DFT results

Formula  Space group  Case  Functional  Remark  EA [eV]  measured
NaAs(100) surface  P2_12_12_1  14.8 Å film  HSE03  doubtful: the step to a band edge, which was taken from another method's bands, may not hold here  3.7  -
Ga6Se3TeS2  -  sheet  PBEsol  -  3.7  -
CdZnS2(11-20) surface  R3m  5.9 Å film  HSE06  -  3.4  -
Cd2SSe(11-20) surface  R3m  4.2 Å film  HSE06@PBE  -  3.6  -
FeAsS(100) surface  P2_1/c  15.6 Å film  LDA  doubtful  5.0  -
GeSiO4(010) surface  P2_12_12  7.0 Å film  MS2  -  4.4  -
CuPt-ordered Ga2PAs(11-20) surface  -  4.0 Å film  RPBE  -  3.2  -
rocksalt BaSe(001) surface  -  6.7 Å film  PBE0@PBE  -  1.4  BaSe (cubic, Fm-3m): electron affinity = 0.95 eV (298 K)
Pt4Se7Te  -  sheet  PBEsol  doubtful  4.9  -
Cd2SeTe(11-20) surface  P3m1  4.5 Å film  PBEsol  -  3.6  -
AgGaAsBr(010) surface  Cc  12.5 Å film  WC  -  4.0  -
monoclinic ZrO2  P21/c  (001) surface, 10.6 Å film  r2SCAN  doubtful: the cells may differ in a second way, such as a distortion that only some of them made, so their differences needn't come from the stated change  3.1  ZrO2 (phase not stated): electron affinity = 2.5 eV
B1 AgCl(001) surface  -  13.6 Å film  r2SCAN  -  4.1  AgCl (Fm-3m): electron affinity = 3 eV
In2GaP2As  Imm2  (010) surface, 18.4 Å film  HSE06@PBE  -  3.9  -
chalcopyrite AgGaS2(110) surface  -  4.1 Å film  rSCAN  -  3.9  -
Bi3SbS2Te4  -  sheet  PBE  doubtful  4.1  -